Simulation summary

When Mn5Co2Li5O12 (space group #5) is calculated with PBE+U, the maximum site-projected spin moment is 4.480 μB.

We ran LDA on NbTaSc2O8 (space group #3) (+1.2% uniaxial strain along [100]) and found that its strain-induced change in total energy is 0.752 meV atom⁻¹ and its tension-positive uniaxial stress is 1.813 GPa.

We ran PBE on Ge2N2O (space group #44) (-3% uniaxial strain along [010]) and found that its electron effective mass m* is 0.33 m₀.

When wurtzite-derived zinc silicon nitride is calculated with r2SCAN, the maximum first-shell Zn–neighbour separation r_max is 2.054 angstrom.

We ran PBEsol on CoMnP (space group #62) and found that its near-Fermi-level density of states (DOS, window half-width ≈ 0.4 eV) is 0.538 states/eV per atom, its spin polarization near EF is -14.76 % and its maximum site-projected spin moment is 2.476 μB.

When HfAl2SrO6 (space group #123) is calculated with r2SCAN, the volume per atom is 9.9 A^3/atom.

We ran PBE on Mn3CrO8 (space group #12) (-1.6% uniaxial strain along [001]) and found that its volume per atom is 9.4 A^3/atom.

When ScAu2FeO4 (space group C2/m) (-0.5% biaxial strain in the (001) plane) is calculated with r2SCAN, the net magnetic moment μ is 0.00 Bohr magnetons per atom.